DFT results

When a silver-on-iridium substitution (Ag_Ir) in MnIrPt2 intermetallic in P4/mmm (substitution level 1/8) is calculated with DFT-PBEsol, the lattice constant a is 3.826 Å, the lattice constant c is 3.888 Å, the mean distance from the doped site to its 12 nearest neighbours is 2.753 Å and the change in volume per atom is 0.668 %.
Experimentally, Ni2MnGa (I4/mmm) has a = 3.852, c = 6.58 Å (non-modulated tetragonal martensite). Experimentally, Ni2MnGa (L21, Fm-3m) has a density of 8.09 g/cm³ (powder, X-ray density from cell 5.835 A, X-ray diffraction). When Ni2MnGa intermetallic in I4/mmm is calculated with DFT-PBEsol, the lattice constant a is 3.736 Å, the lattice constant c is 6.665 Å, the density is 8.641 g/cm³, the mean distance to the nearest neighbour is 2.503 Å and the shortest distance between two atoms is 2.503 Å.
We ran DFT-r2SCAN on Hf4MoPd intermetallic in P4/mmm and found that its lattice constant a is 3.345 Å and its lattice constant c is 10.32 Å.
When a phosphorus-on-sulfur substitution (P_S) in manganous sulfide in I-4m2 (substitution level 1/16) is calculated with DFT-PBEsol, the lattice constant a is 3.802 Å, the lattice constant c is 5.256 Å, the mean distance from the doped site to its 4 nearest neighbours is 2.297 Å and the change in volume per atom is -1.098 %.